With optB86b-vdW, we obtain for HfSnTe3S [Pm, no. 6] (+3% shear strain between [010] and [100]) (remark: doubtful) a N(E) within ~0.2 eV of E_F of 0.224 states/eV per atom.
With PBE+D3(BJ), we obtain for the indium gold antimonide InAuSb2 [P3m1, no. 156] a N(E) within ~0.2 eV of E_F of 0.534 states/eV per atom and a Fermi velocity averaged over the Fermi surface of 6.383 10⁵ m/s.
Calculations on NbN [Fm-3m] (at 2.5 GPa) with optB88-vdW (remark: doubtful) yield a N(E) within ~0.2 eV of E_F of 0.466 states/eV per atom.
Calculations on ZrNb3C2N2 [Pm, no. 6] (on the lattice of TaNb3C2N2) with DFT-PBE yield a N(E) within ~0.2 eV of E_F of 0.531 states/eV per atom.
Calculations on the tantalum hafnium carbide Ta2HfC3 [I4/mmm, no. 139] (on the lattice of Ta2NbC3) with WC yield a N(E) within ~0.2 eV of E_F of 0.279 states/eV per atom.
With DFT-PBE, we obtain for Hf2CP [R-3m, no. 166] a N(E) within ~0.2 eV of E_F of 0.300 states/eV per atom and a Fermi velocity averaged over the Fermi surface of 6.910 10⁵ m/s.
With DFT (LDA), we obtain for intermetallic LiMg7 [P-6m2, no. 187] a N(E) within ~0.2 eV of E_F of 0.380 states/eV per atom.
With DFT-r2SCAN, we obtain for rock-salt tantalum(IV) carbide a N(E) within ~0.2 eV of E_F of 0.303 states/eV per atom and a Fermi velocity averaged over the Fermi surface of 9.986 10⁵ m/s.
With RPBE, we obtain for the tantalum niobium selenide TaNbSe5 [I4mm, no. 107] a N(E) within ~0.2 eV of E_F of 0.541 states/eV per atom.
With DFT (LDA), we obtain for titanium monoaluminide [P-6m2, no. 187] a N(E) within ~0.2 eV of E_F of 1.304 states/eV per atom and a Fermi velocity averaged over the Fermi surface of 2.862 10⁵ m/s.
With DFT (LDA), we obtain for breithauptite (nickel monoantimonide) [P6_3/mmc, no. 194] (-1% uniaxial strain along [0001]) a N(E) within ~0.2 eV of E_F of 0.489 states/eV per atom, a Fermi velocity averaged over the Fermi surface of 6.210 10⁵ m/s, an E(ε) − E(0) of 1.095 meV atom⁻¹ and a stress along the uniaxial loading direction (positive for tension) of -1.668 GPa.
With PW91, we obtain for intermetallic TiWAl6 [P4/mmm, no. 123] (-1.6% biaxial strain in the (001) plane) a N(E) within ~0.2 eV of E_F of 0.321 states/eV per atom, an E(ε) − E(0) of 7.966 meV atom⁻¹ and an average of the two in-plane principal stresses (tension taken as positive) of -5.229 GPa.